Crystal  Space group  Case  Theory  Remark  Result
Ge3N4  P31c  -  HSE06 hybrid DFT  -  V/N 12 Å^3/atom
Ni₇FeN  P1, No. 1  -  r2SCAN meta-GGA  the magnetic order is undecided  magnetic moment per atom 0.0 Bohr magnetons per atom
PtAgO₂  Pmmm, No. 47  -  r2SCAN meta-GGA  -  V/N 14 Å^3/atom
AlFe₂Mn₂WVSi  P4̄m2, No. 115  (113) facet, ISPIN = 1  r2SCAN meta-GGA  -  surface formation energy 3.5 J m-2